Computed values

Within transition-state theory on HSE06-D3(BJ)//r²SCAN+rVV10, the reaction O-H* + Ru(EtCp)2 → O-Ru(EtCp)* + EtCpH (Ru(EtCp)2 = bis(ethylcyclopentadienyl)ruthenium) at a full inhibitor layer of octylphosphonic acid (bound by OctPO3H2 + OH* → PC8H18O3* + H2O; 0.7 per nm²) on methylated amorphous SiO$_2$ as a model for SiOCH, with 2.8 Si–CH$_3$ nm⁻² and 1.4 OH nm⁻² (in-plane cell area 1.45 nm², pressure of the gas 10 Pa) (remark: not checked against measurements; one patch of a glass that a learned potential made; the slab may have a lower form; with estimated vibrations) is found to have a log10 of the surface reaction rate constant relative to the adsorbed state, k in s⁻¹, T = 250 °C of -11.7.
Within transition-state theory on ωB97M-V//r²SCAN+rVV10, the reaction N-H* + Ta(NtBu)(NMe2)3 → N-Ta(NHtBu)(NMe2)3* (Ta(NtBu)(NMe2)3 = (tert-butylimido)tris(dimethylamido)tantalum) on amorphous Si$_3$N$_4$ with 4.3×10¹⁴ cm⁻² NH$_2$ and 4.3×10¹⁴ cm⁻² NH (in-plane cell area 1.16 nm², pressure of the gas 10 Pa) (remark: r2SCAN+rVV10 missed its lab check on sticking probabilities; crowded by its periodic images; its edge-sharing tetrahedra may be unusually reactive; one patch of a glass that a learned potential made; the slab has a lower form; with estimated vibrations) is found to have a log10 of the surface reaction rate constant relative to the adsorbed state, k in s⁻¹, T = 250 °C of 4.2.
Within transition-state theory on HSE06-D3(BJ)//r²SCAN+rVV10, the reaction Hf(NMe2)4 → HfC8H24N4(H)* (in which the surface's O-H bond parts, with what it took from the surface in brackets; Hf(NMe2)4 = tetrakis(dimethylamido)hafnium) at a full inhibitor layer of bis(dimethylamino)dimethylsilane (bound by SiMe2(NMe2)2 + H* → SiC4H12N* + C2H7N; 1.7 per nm²), less one molecule per cell, on amorphous HfO2 with 6.7 OH per nm² (1.19 nm² cell, gas at 10 Pa) (remark: not checked against measurements; one patch of a glass that a learned potential made; other bonds change too; with estimated vibrations) is found to have a log10 of the surface reaction rate constant relative to the adsorbed state, k in s⁻¹, T = 250 °C of 9.0.
The reaction Ru(CO)3(tmm·H)* + H2 → RuH(CO)3* + tmm·H2 on amorphous Al$_2$O$_3$ substrate (OH density 7.2/nm²) after the Ru(tmm)(CO)$_3$ precursor chemisorbs on O-H* without ligand loss to give O-Ru(CO)$_3$(tmm·H)* (in-plane cell area 1.11 nm², pressure of the gas 10 Pa) was studied in transition-state theory on optB88-vdW//r²SCAN+rVV10 (remark: not checked against measurements; one patch of a glass that a learned potential made; the precursor's own reaction is doubtful; the slab has a lower form), where its log10 of the surface reaction rate constant relative to the adsorbed state, k in s⁻¹, T = 250 °C equals -2.2.
The reaction Mo(cht)(CO)3 → C10H7MoO3* + H* (by C-H scission; Mo(cht)(CO)3 = tricarbonyl(cycloheptatriene)molybdenum) at a full inhibitor layer of acetic acid (bound by AcOH → C2H3O2* + ½ H2; 7.4 per nm²) on clean (110) surface of tungsten (in-plane cell area 1.48 nm², pressure of the gas 10 Pa) was studied in transition-state theory on optB88-vdW//r²SCAN+rVV10 (remark: not checked against measurements; from a constrained structure, not a true saddle; the inhibitors move aside, over an unknown barrier; with estimated vibrations), where its log10 of the surface reaction rate constant relative to the adsorbed state, k in s⁻¹, T = 250 °C equals -60.6.
The reaction Hf(NMe2)4 → Hf(NMe2)3* + NMe2* (Hf(NMe2)4 = tetrakis(dimethylamido)hafnium) at a full inhibitor layer of 1,3-dimethylimidazol-2-ylidene (bound by IMe → C5H7N2* + ½ H2; 3.8 per nm²), less one molecule per cell, on bare Ru(0001) (1.57 nm² cell, gas at 10 Pa) was studied in transition-state theory on rev-vdW-DF2//r²SCAN+rVV10 (remark: not checked against measurements; from a constrained structure, not a true saddle; with estimated vibrations), where its log10 of the surface reaction rate constant relative to the adsorbed state, k in s⁻¹, T = 250 °C equals -42.5.
Within transition-state theory on optB88-vdW//r²SCAN+rVV10, the reaction [C4H9S]* + HfCp(NMe2)3 → NMe2* + [C4H9S]Hf(C5H5)(NMe2)2* (HfCp(NMe2)3 = (cyclopentadienyl)tris(dimethylamido)hafnium) at a full inhibitor layer of diethyl sulfide (bound by Et2S → C4H9S* + ½ H2; 2.7 per nm²) on clean (111) surface of copper (in-plane cell area 1.48 nm², pressure of the gas 10 Pa) (remark: not checked against measurements; an unconfirmed saddle; with estimated vibrations) is found to have a log10 of the surface reaction rate constant relative to the adsorbed state, k in s⁻¹, T = 250 °C of -7.0.
The reaction SiH3Cl → SiH3* + Cl* (opening one of the surface's Si-Si bonds) on silicon (100) surface, 2×1 dimer reconstruction, with one chlorine atom on each dimer atom (in-plane cell area 1.18 nm², pressure of the gas 10 Pa) was studied in transition-state theory on optB88-vdW//r²SCAN+rVV10 (remark: r2SCAN+rVV10 missed its lab check on sticking probabilities; with estimated vibrations), where its log10 of the surface reaction rate constant relative to the adsorbed state, k in s⁻¹, T = 250 °C equals -16.4.